Computed values

## hexagonal Al$_5$Ga (P-6m2), (11-20)-oriented surface, thickness t = 8.5 Å
HISS+SOC results
calculated band gap: 0.00 eV

## RuRh2 (I4/mmm), (001) surface, 22.7 Å film
PET-OMAD-S (machine-learned potential) results
surface formation energy: 2.37 J/m^2